Calculated properties

Calculations on Al3ZnNd (I4mm, no. 107) with r²SCAN (remark: 4f levels left out) yield a calculated band-gap energy of 0.00 eV.

Calculations on Y2CaPN4F (I4/mcm, no. 140) with r²SCAN yield an E_form of -1.96 eV atom⁻¹.